orthorhombic BaCaO₄ (Cmme), 2 + 2 superlattice by r²SCAN → atomic volume 15 Å3/atom
tetragonal CaMgGeSiN₄ (I-4), 1 + 1 superlattice by WC (remark: doubtful: it includes the strain energy of another functional's geometry) → E_f -1.2 eV per atom
cubic HfPd₃ (Pm-3m) by r2SCAN+SOC → density of electronic states g(E) within roughly 0.4 eV on either side of the Fermi level 0.395 states/eV per atom
Ca4Cu3Ag3Ga2 (R-3m), 1 + 1 superlattice by PET-OMat-S (machine-learned potential) → atomic volume 20 Å3/atom
monoclinic Sr₂Cu₂AlGaN₂ (P2₁/m), 2 + 2 superlattice by r²SCAN → density of electronic states g(E) within roughly 0.4 eV on either side of the Fermi level 0.271 states/eV per atom
orthorhombic LaAuCuGaSn (Pma2), 2 + 2 superlattice by r²SCAN (remark: doubtful: it includes the strain energy of another functional's geometry) → E_f -0.6 eV per atom
Po₃Bi₂, 2D sheet, two layers, turned 180°, Po over Po by LDA → adhesion energy between the two layers 0.202 J m⁻²
tetragonal NbW₂Al (P4/mmm) by GGA-PBEsol → compression modulus 226 GPa
rhombohedral TiNi₂Al₂ (R3m) by MACE-MPA-0 (machine-learned potential) → single-crystal elastic constant C44 34.29 GPa, largest normal-mode wavenumber at the simulation cell's Brillouin-zone center 302.9 1/cm, Poisson's ratio (Hill) 0.390, isotropic aggregate VP 5.350 km/s, transverse sound velocity vt of the polycrystalline aggregate 2.269 km/s, elastic Debye temperature θD 321.8 K
L12 MnNi₃ by LDA → net spin moment 1.0 μB per atom [experiment: saturation moment per atom = 1.1 μB (Cu3Au type, 0 K, ordered state)]
trigonal Y₂Pt₂NiPdIn₂ (P3m1), 1 + 1 superlattice by r²SCAN → density of electronic states g(E) within roughly 0.4 eV on either side of the Fermi level 0.546 states/eV per atom
tetragonal Sr₂HgSn (P4/mmm) by MS-PBEl (remark: doubtful: it includes the strain energy of another functional's geometry) → E_f -0.6 eV per atom
orthorhombic Ag₂Sb₂TeSe (Pmc2₁), 1 + 1 superlattice by r²SCAN → E_f -0.1 eV per atom
trigonal Ag₄PtAu (P-3m1), 2 + 2 superlattice by GGA-PBEsol → E_f 0.0 eV per atom
trigonal V₂CoNiSi₂ (P-3m1), 2 + 2 superlattice by LDA → density of electronic states g(E) within roughly 0.4 eV on either side of the Fermi level 0.974 states/eV per atom
BaCuAs (P63/mmc) by PET-MAD-S 1.6 (machine-learned potential) → E_f -0.9 eV per atom